{"formula": "bare GaN(101̄0) surface", "case": "surface Ga atom (bonded to 3 N, and to O of the adsorbate; 0.1 Å below the adsorbate-free surface's top heavy atom) beside intact adsorbed Mo(CO)6, surface concentration Γ = 1.01 nm⁻²", "xc": "PBEsol ΔSCF on r²SCAN+rVV10 geometries", "remark": "its lab check passed, but had no case like this; its calibration, in a metal, may not carry over", "E_B(Ga 2p3/2) (adsorbate-free surface E_vac = 0, calibrated to one experimental line) [eV]": 1121.89}